Calculated properties

At the PBEsol ΔSCF on r²SCAN+rVV10 geometries level, an N atom (bonded to H, and to 3 Rh of the surface) of intact adsorbed NH on bare Rh(111) (coverage 1.01 per nm²) shows a BE(N 1s) relative to the Fermi edge with single-line experimental calibration of 397.88 eV.
According to HSE06 ΔSCF on r²SCAN+rVV10 geometries, an N atom (in C4H12HfN2; bonded to 2 C and Hf, and to Zr of the surface; one of 2 alike) of the adsorbed product of the step Hf(NMe2)3* → Hf(NMe2)2* + NMe2* (earlier: Hf(NMe2)4 dissociates at its bond to NMe2) on clean (-111)-oriented monoclinic ZrO2 surface (surface concentration Γ = 0.75 nm⁻²) (remark: its lab check passed, but had no case like this; the product may have lower forms) has a N 1s binding energy (referenced to the vacuum level of the adsorbate-free surface, calibrated to one measured line) of 403.45 eV.
At the RPBE ΔSCF on r²SCAN+rVV10 geometries level, an N atom (in CH3N; bonded to C, and to 3 Co of the surface) of the adsorbed product of the step NMe2* → NMe* + CH3* (earlier: NMe2 is adsorbed alone) on bare Co(0001) surface (surface concentration Γ = 1.19 nm⁻²) (remark: its lab check passed, but had no case like this; the product may have lower forms) shows a BE(N 1s) relative to the Fermi edge with single-line experimental calibration of 397.06 eV.
According to PBEsol ΔSCF on r²SCAN+rVV10 geometries, an N atom (bonded to 2 C and Sn, and to Si of the surface) of intact adsorbed Sn(NMe2)4 on fluorine-passivated Si(100)-2×1 surface with a single F on every dimer atom (surface concentration Γ = 0.85 nm⁻²) (remark: its lab check passed, but had no case like this; at best metastable, as a reacted form is lower) has a N 1s binding energy (referenced to the vacuum level of the adsorbate-free surface, calibrated to one measured line) of 405.40 eV.
At the RPBE ΔSCF on r²SCAN+rVV10 geometries level, an N atom (bonded to 2 C and Hf) of intact adsorbed Hf(NEtMe)4 on bare cubic TaN(100), distorted (coverage 0.65 per nm²) (remark: its lab check passed, but had no case like this; the thin slab distorts; the surface is metastable, as it has a lower form; the slab is probably too thin, so it may be 0.4 eV off; the hole is probably overscreened in this small cell; a charge-transfer final state, so the main line may lie higher) shows a BE(N 1s) relative to the Fermi edge with single-line experimental calibration of 399.04 eV and a nitrogen 1s core-electron binding energy shift (ΔCEBE) from the same level in the substrate of 0.60 eV.
At the r²SCAN ΔSCF on r²SCAN+rVV10 geometries level, an N atom (bonded to 2 C and Hf; accepting an H bond from O; one of 3 alike) of intact adsorbed Hf(NMe2)4 on hydroxylated (111) surface of MgO with a bridging OH coverage of 13.1 nm⁻² (surface concentration Γ = 1.09 nm⁻²) (remark: its lab check passed, but had no case like this) shows a N 1s binding energy (referenced to the vacuum level of the adsorbate-free surface, calibrated to one measured line) of 401.12 eV.
According to PBEsol ΔSCF on r²SCAN geometries, an N atom (bonded to 6 Ti at 2.08 to 2.25 Å; 2.8 Å from the defect's centre; 4.4 Å into the electrode from the electrode's other outer plane) at an N vacancy (4.4 Å into the electrode from the electrode's outer plane) in a stack of O-enriched TiN(001)/monoclinic HfO2(010)/TiN(001) heterostructure (O excess of 7.5 nm⁻²) (remark: atoms' shifts narrowly missed their lab check; one small model of the interface) has a N 1s XPS peak position in binding energy (E_F = 0, calibrated to one measured peak) of 397.24 eV, a N 1s binding energy shift with respect to the average peak position within the electrode without the defect of -0.05 eV, an initial-state term of the N 1s XPS chemical shift, measured from the mean peak position within the electrode of the model without the defect of -0.06 eV and a N 1s BE shift due to core-hole screening, relative to the mean line inside the electrode with the defect absent of 0.01 eV.
At the PBEsol ΔSCF on r²SCAN+rVV10 geometries level, an N atom (bonded to 2 C and Ta; one of 2 alike) of intact adsorbed Ta(NMe2)5 on bare W(110) (coverage 0.88 per nm²) (remark: its lab check passed, but had no case like this; partly dissociated, with a bond stretched by over 18%; at best metastable, as a reacted form is lower; the hole is probably overscreened in this small cell; a charge-transfer final state, so the main line may lie higher) shows a BE(N 1s) relative to the Fermi edge with single-line experimental calibration of 398.20 eV.
At the HSE06 ΔSCF on r²SCAN+rVV10 geometries level, an N atom (bonded to H and 2 C, and to Si of the surface) of intact adsorbed HNMe2 on amorphous SiO2 surface at a coverage of 4.1 F atoms per nm² (surface concentration Γ = 0.69 nm⁻²) (remark: its lab check passed, but had no case like this; one small patch, and a learned potential made the glass; the surface is metastable, as it has a lower form) shows a N 1s binding energy (referenced to the vacuum level of the adsorbate-free surface, calibrated to one measured line) of 407.03 eV.
According to HSE06 ΔSCF on r²SCAN+rVV10 geometries, an N atom (bonded to H and 2 C, and to Hf of the surface) of intact adsorbed HNEt2 on am-HfO2 with a surface OH concentration of 6.7 per nm² (surface concentration Γ = 0.84 nm⁻²) (remark: its lab check passed, but had no case like this; one small patch, and a learned potential made the glass) has a N 1s binding energy (referenced to the vacuum level of the adsorbate-free surface, calibrated to one measured line) of 404.40 eV.
According to LAK ΔSCF on r²SCAN geometries, an N atom (bonded to 6 Ti at 2.09 to 2.13 Å; 3.5 Å from the defect's centre; 2.1 Å into the electrode from the electrode's outer plane against the amorphous HfO2) at interstitial H (3.2 Å into the electrode from the electrode's outer plane against the amorphous HfO2) in a stack of amorphous HfO2/amorphous SiO2 stack sandwiched between TiN(001) electrodes with 1.7 additional oxygen atoms/nm² (remark: atoms' shifts narrowly missed their lab check; one small model of the interface; the stack has a lower, rebuilt form) has a N 1s XPS peak position in binding energy (E_F = 0, calibrated to one measured peak) of 397.17 eV and a N 1s binding energy shift with respect to the average peak position within the electrode without the defect of 0.06 eV.
According to PBEsol ΔSCF on r²SCAN+rVV10 geometries, a surface N atom (bonded to 3 Si, and to Hf of the adsorbate; level with the adsorbate-free surface's top heavy atom) beside reacted HfCp(NMe2)3 (split into C11H22HfN3 (on N and Si) and H (on N)) on bare (0001) β-Si3N4 (surface concentration Γ = 0.67 nm⁻²) (remark: its lab check passed, but had no case like this; the surface is metastable, as it has a lower form; other products may be lower) has a N 1s binding energy (referenced to the vacuum level of the adsorbate-free surface, calibrated to one measured line) of 402.84 eV and a nitrogen 1s core-electron binding energy shift (ΔCEBE) from the same level in the substrate of 0.03 eV.
At the PBEsol ΔSCF on r²SCAN+rVV10 geometries level, an N atom (bonded to 2 C and Zr, and to Al of the surface) of intact adsorbed Zr(NMe2)4 on am-Al2O3 with a surface OH concentration of 7.2 per nm² (surface concentration Γ = 0.45 nm⁻²) (remark: its lab check passed, but had no case like this; one small patch, and a learned potential made the glass; the surface is metastable, as it has a lower form; at best metastable, as a reacted form is lower) shows a N 1s binding energy (referenced to the vacuum level of the adsorbate-free surface, calibrated to one measured line) of 403.42 eV.
According to PBEsol ΔSCF on r²SCAN+rVV10 geometries, an N atom (in a molecule with no bond to the surface; bonded to 2 H and C) of intact adsorbed aniline on Ru(0001) slab with H adatoms in threefold fcc sites at full monolayer coverage (surface concentration Γ = 0.99 nm⁻²) (remark: its lab check passed, but had no case like this) has a BE(N 1s) relative to the Fermi edge with single-line experimental calibration of 399.00 eV.
According to r²SCAN ΔSCF on r²SCAN+rVV10 geometries, an N atom (bonded to 2 C and Si, and to Zn of the surface) of intact adsorbed SiMe3(NMe2) on fluorinated wurtzite ZnO(10-10), with 11.9 F per nm² (coverage 0.75 per nm²) (remark: its lab check passed, but had no case like this; the surface is metastable, as it has a lower form; a bond of the surface opens) has a N 1s binding energy (referenced to the vacuum level of the adsorbate-free surface, calibrated to one measured line) of 406.07 eV.
At the r²SCAN ΔSCF on r²SCAN+rVV10 geometries level, an N atom (bonded to 2 C and Hf; N-C 1.45 Å, N-Hf 2.08 Å) of intact adsorbed Hf(NEtMe)4 on am-InGaZnO4 with a surface OH concentration of 6.9 per nm² (surface concentration Γ = 0.43 nm⁻²) (remark: its lab check passed, but had no case like this; one small patch, and a learned potential made the glass; the surface is metastable, as it has a lower form; at best metastable, as a reacted form is lower) shows a N 1s binding energy (referenced to the vacuum level of the adsorbate-free surface, calibrated to one measured line) of 402.21 eV.
At the r²SCAN ΔSCF on HSE06 geometries level, an N atom (bonded to 3 Si at 1.72 to 1.73 Å; 4.5 Å from the defect's centre; 1.0 Å into the amorphous SiO2 from the interface at the Si face (0001) of 4H-SiC) at an O vacancy (charge 0; 3.9 Å into the amorphous SiO2 from the interface at the Si face (0001) of 4H-SiC) in a stack of nitrided SiO2 on the (0001) and (000-1) faces of 4H-SiC (remark: atoms' shifts narrowly missed their lab check; one small model of the interface) shows a N 1s CEBE (zero at E_V of 4H-SiC, scale calibrated to one measured line) of 396.38 eV.
At the PBEsol ΔSCF on r²SCAN geometries level, an N atom (bonded to 6 Ti at 2.06 to 2.16 Å; 3.0 Å from the defect's centre; 1.1 Å into the electrode from the electrode's outer plane that the polarization points towards) at Cl on O's site (1.5 Å into the orthorhombic Hf0.5Zr0.5O2 from the electrode's outer plane that the polarization points towards) in a stack of TiN(111)/o-Hf0.5Zr0.5O2/TiN(111) capacitor with 5.6 excess O atoms/nm² (remark: atoms' shifts narrowly missed their lab check; one small model of the interface; the oxide has a head-to-head domain wall) shows a N 1s XPS peak position in binding energy (E_F = 0, calibrated to one measured peak) of 397.80 eV, a N 1s binding energy shift with respect to the average peak position within the electrode without the defect of 0.56 eV, an initial-state term of the N 1s XPS chemical shift, measured from the mean peak position within the electrode of the model without the defect of 0.43 eV and a N 1s BE shift due to core-hole screening, relative to the mean line inside the electrode with the defect absent of 0.13 eV.
At the PBEsol ΔSCF on r²SCAN+rVV10 geometries level, an N atom (bonded to 2 H and C) of intact adsorbed aniline on bare Pt(111) (coverage 0.94 per nm²) (remark: its lab check passed, but had no case like this) shows a BE(N 1s) relative to the Fermi edge with single-line experimental calibration of 399.27 eV.
According to r²SCAN ΔSCF on r²SCAN+rVV10 geometries, an N atom (in C6H18HfN3; bonded to 2 C and Hf, and to Ta of the surface; one of 2 alike) of the adsorbed product of the step Hf(NMe2)4 → Hf(NMe2)3* + NMe2* on bare Ta(110) surface (surface concentration Γ = 0.81 nm⁻²) (remark: its lab check passed, but had no case like this; the product may have lower forms) has a BE(N 1s) relative to the Fermi edge with single-line experimental calibration of 398.69 eV.
At the r²SCAN ΔSCF on r²SCAN+rVV10 geometries level, an N atom (bonded to 2 C and Si) of intact adsorbed SiMe2(NMe2)2 on bare (111) face of Cu2O (surface concentration Γ = 0.81 nm⁻²) (remark: its lab check passed, but had no case like this; another termination may be more stable; the surface is metastable, as it has a lower form) shows a N 1s binding energy (referenced to the vacuum level of the adsorbate-free surface, calibrated to one measured line) of 404.00 eV.
According to r²SCAN ΔSCF on r²SCAN+rVV10 geometries, an N atom (in FN; bonded to F, and to 4 Cu of the surface) of reacted NF3 (split into FN (on Cu) and 2 × F (on Cu)) on bare Cu(100) surface (surface concentration Γ = 0.99 nm⁻²) (remark: its lab check passed, but had no case like this; other products may be lower) has a BE(N 1s) relative to the Fermi edge with single-line experimental calibration of 398.27 eV.
At the r²SCAN ΔSCF on r²SCAN+rVV10 geometries level, an N atom (in C6H18N3Ti; bonded to 2 C and Ti; accepting an H bond from O; one of 3 alike) of the adsorbed product of the step O-H* + Ti(NMe2)4 → O-Ti(NMe2)3* + HNMe2 on Ge(100)-2×1 surface saturated with H–Ge–Ge–OH dimers, all oriented the same way within a row (surface concentration Γ = 0.78 nm⁻²) (remark: its lab check passed, but had no case like this; the product may have lower forms) shows a N 1s binding energy (referenced to the vacuum level of the adsorbate-free surface, calibrated to one measured line) of 402.46 eV.
According to RPBE ΔSCF on r²SCAN+rVV10 geometries, an N atom (in C6H14NSi; bonded to 2 C and Si) of reacted SiH3(NiPr2) (split into C6H14NSi (on Pd) and 3 × H (on Pd)) on bare Pd(111) (coverage 0.95 per nm²) (remark: its lab check passed, but had no case like this; other products may be lower) has a BE(N 1s) relative to the Fermi edge with single-line experimental calibration of 398.00 eV.